Calculated properties

Y4ScS7 (space group Cm) by DFT-r2SCAN → wavelength (dip in reflectance) 650 nm, reflectance (dip in reflectance) 14 %
Y8Si5As (space group I-4, No. 82) by DFT-r2SCAN → wavelength (dip in reflectance) 420 nm, reflectance (dip in reflectance) 36 %
LaAl3Si2 (space group P6/mmm) by DFT-r2SCAN → wavelength (dip in reflectance) 550 nm, reflectance (dip in reflectance) 61 %
Mg4In2Ga5 (space group P2/m, No. 10) by DFT-r2SCAN → wavelength (dip in reflectance) 400 nm, reflectance (dip in reflectance) 75 %